Formula & Symmetry & Case & Theory & Remark & Result \\
\hline
PdAu & R$\bar{3}$m & (10$\bar{1}$0) face, 4.9 Å thick film & PBEsol & - & average nearest-neighbor distance ⟨d$_{NN}$⟩ 2.687 Å; distance between the top and bottom atomic planes of the slab 4.692 Å; shortest interatomic contact 2.655 Å \\
WMo$_{2}$Si$_{6}$ & C222 & - & SCAN & doubtful: it includes the strain energy of another functional's geometry & heat of formation -0.4 eV atom⁻¹ \\
Cu$_{2}$GaAlO$_{4}$ & P$\bar{3}$m1 & substitutional Pb impurity at the Ga site (PbGa), 1/4 substitution & PBEsol & - & lattice parameter a 2.987 Å; cell length c 11.45 Å; average of the 6 shortest interatomic distances from the doping site 2.214 Å; change in average atomic volume 5.987 % \\
CdIn$_{2}$Se$_{2}$S$_{2}$ & C2 & - & PBEsol+D3(BJ) & - & hole effective mass (harmonic mean over directions) 0.328 m0 \\